At the PBEsol level, lead metatantalate (PbTa2O6) (space group Pnma, orthorhombic) (uniaxially strained by +0.8% along [001]) shows a CBM effective mass of 1.08 mₑ.
At the PBE level, CaMgNH (space group I-4m2) (on the lattice of CaMgNF) shows a CBM effective mass of 0.42 mₑ.
At the PBE+D3(BJ) level, B2AlAsSb2 (space group P3m1, trigonal) shows a CBM effective mass of 0.33 mₑ.
According to optB88-vdW, SnHfCa2O6 (space group Fm-3m, cubic) (at 4.5 GPa) has a CBM effective mass of 0.37 mₑ.
According to PBEsol, In4Ga3AlN8 (space group P-4) (+2% biaxial strain in the (001) plane) has a CBM effective mass of 0.07 mₑ.
According to PBE, GeSiN2O (space group Cc, monoclinic) (+3% (001) biaxial strain, out-of-plane dimension fixed) has a CBM effective mass of 0.40 mₑ.
At the LDA level, Li8GeO6 (space group P63cm, hexagonal) (uniaxially strained by +1.5% along [1-100]) shows a CBM effective mass of 0.64 mₑ.
At the PBEsol level, Ti2CaPbO6 (space group Cmcm, orthorhombic) (remark: doubtful) shows a CBM effective mass of 0.72 mₑ.
At the PBE level, Ta3SbS10 (space group Pm, monoclinic) (remark: doubtful: the gap is so narrow that the bands may be inverted) shows a CBM effective mass of 1.20 mₑ.
According to PBE, a sheet of ZrSn3S8 (+2.4% biaxial strain in its plane) has a CBM effective mass of 0.39 mₑ.
At the GFN1-xTB (tight binding) level, B5P3As2 (space group R3m, rhombohedral) shows a CBM effective mass of 0.44 mₑ.
At the LDA level, ordered Ge0.5Si0.5O2 (space group C2, monoclinic) shows a CBM effective mass of 0.58 mₑ.
At the PBEsol level, YGaN2 (space group P3m1) shows a CBM effective mass of 0.18 mₑ.
At the PBE level, perovskite mercury titanate (space group R-3c, rhombohedral) (uniaxially strained by +1% along [1-100]) shows a CBM effective mass of 0.43 mₑ.
According to PBE+D3, Ga4ZnCdO8 (space group C2/m, monoclinic) has a CBM effective mass of 0.18 mₑ.
According to rSCAN, ScAl3O6 (space group R3) (-1.5% biaxial strain in the (0001) plane, other dimensions held) has a CBM effective mass of 2.59 mₑ.